DFT results

According to r²SCAN, LaY3Co8 (R3m) has a La 5d partial density of states at the Fermi level per eV per La atom of 0.25, a La 4f partial density of states at the Fermi level per eV per La atom of 0.071, an Y 4d partial density of states at the Fermi level per eV per Y atom of 0.25 and a Co 3d partial density of states at the Fermi level per eV per Co atom of 0.66.
At the r2SCAN+rVV10 shifted to the HSE06 gap level, orthorhombic Cs2Se5 (#19) shows a refractive index along the a axis at 589 nm of 2.86, a RI at 589 nm (along b) of 2.85 and a RI at 589 nm (along c) of 2.73.
At the r²SCAN level, tetragonal RhZnCuF6 (#102) shows an electron effective mass m* of 2.10 m0.
According to r²SCAN, CaAc2RhO6 (P21/c) has a formation energy relative to the convex hull of 0.0 meV/atom, an E_coh of 5.97 eV/atom, a calculated density of 8.08 g/cm^3 and a ΔE_f with SOC of -2.803 eV/atom.